DFT results

Calculations on Ta4FePt (P4/mcc) with DFT-r2SCAN yield a cell parameter a of 6.207 Å and a c-axis lattice parameter of 5.144 Å. Calculations on Na substituting for Li (9-fold site) in LiP (P21/c) (1 in 32) with DFT-r2SCAN yield a computed largest eigenvalue gap in the neighborhood of the Fermi level of 1.117 eV and a computed electronic gap between occupied and empty levels of 1.117 eV. Calculations on InGaSe2 (P4/mmm) with DFT-PBEsol yield a computed band gap Eg of 0.00 eV. Calculations on YRuSi (P4/nmm) with DFT-HSE06 (remark: doubtful: it includes the strain energy of another functional's geometry) yield a ΔHf of -1.00 eV atom⁻¹. With DFT-PBEsol, we obtain for a neutral La monovacancy (next to 6 Ni and 12 Pt) in LaPt4Ni (P-31m, No. 162) (relative to the pure elements, supercell of 36 atoms) an E_f of 6.13 eV. Calculations on the (100) surface of LaRh2P2 (P4/nmm) (6.2 Å film) with r²SCAN+SOC yield a specific surface energy of 1.19 J/m2. With DFT-r2SCAN, we obtain for ordered Sn0.25Ge0.125Si0.625 (P3m1, No. 156) a cell parameter a of 4.051 Å and a c-axis lattice parameter of 26.85 Å. Calculations on a substitutional Y impurity at the Ca site in cubic CaSiO3 perovskite (25% Y-doped) with DFT-HSE06 (remark: doubtful: the cell's symmetry or starting geometry may have kept it from a lower structure) yield a computed largest eigenvalue gap in the neighborhood of the Fermi level of 5.299 eV. Calculations on a (010)-oriented slab of Ru2PtGa3 (slab thickness ca. 13 Å, Miller indices {110} in the underlying cubic lattice, Cu substitution at the outermost Ru positions) with rMS-RPBEl yield an electron work function of 4.66 eV. With EAM (force field), we obtain for Ni3AgCu4 (Pmm2, No. 25) a bulk modulus of 117 GPa. With r²SCAN+D3(BJ)-ATM, we obtain for ordered RbMg0.5Cd0.5F3 (Fm-3m, No. 225) a computed minimum direct band gap of 6.082 eV. Calculations on the (101) facet of TiRu5Si4 (P4/mmm, No. 123) (5.8-Å-thick slab) with HISS yield a computed band gap Eg of 0.00 eV. Calculations on a neutral Ti-on-Sb antisite defect in TiCu2Sb (P4/mmm, No. 123) (relative to the pure elements, supercell of 32 atoms) with DFT-r2SCAN yield an E_f of 1.17 eV. With DFT-r2SCAN, we obtain for the (11-20) facet of CaZnGe (P-6m2, No. 187) (8.4-Å-thick slab) an electron affinity of 3.57 eV. Calculations on the (100) surface of BaAl2Te4 (P4/nbm) (4.2 Å film) with DFT-r2SCAN yield a VBM depth below vacuum of 5.46 eV. Calculations on the (100) facet of ordered Ca3Ga0.5Al0.5 (I4/mmm, No. 139) (10.5-Å-thick slab) with DFT-HSE06 yield a density of states within about 0.2 eV of the Fermi energy of 0.608 states/eV per atom. Calculations on ordered ZrNbTa2Si1.5Ge0.5 (I4mm, No. 107) with MACE-MPA-0 (machine-learned potential) yield a ΔHf of -0.56 eV atom⁻¹. With SOGGA, we obtain for a substitutional Al impurity at the Cu site in Cu3Sn (P6_3/mmc, No. 194) (1/18 substitution) a density of states within about 0.4 eV of the Fermi energy of 0.246 states/eV per atom. Calculations on a substitutional Sn impurity at the Zr site (next to 3 S and 3 Se) in a sheet of Zr2TiS3Se3 (1/6 substitution) with DFT-PBEsol yield an electron work function of 5.68 eV. With DFT-PBEsol, we obtain for Sc2Au3In (P-3m1) a minimum optical phonon frequency ω_min at the Γ point (imaginary modes negative) of 36.89 cm-1. Calculations on a substitutional Nb impurity at the Sc site in zircon-type ScVO4 (I4_1/amd, No. 141) (1/6 substitution) with DFT-HSE06 yield a substitution energy E_sub of 4.32 eV. With r²SCAN+SOC, we obtain for Hf3Au2CuAl3 (P-62m, No. 189) a density of states within about 0.2 eV of the Fermi energy of 0.327 states/eV per atom. Calculations on the (11-20) facet of ordered Cd0.2Zn0.8S0.4Se0.6 (R3m, No. 160) (4.0-Å-thick slab) with HISS yield a computed band gap Eg of 3.79 eV. Calculations on the (110) facet of ScAuCuGa (F-43m, No. 216) (11.2-Å-thick slab) with DFT-r2SCAN yield a specific surface energy of 1.23 J/m2.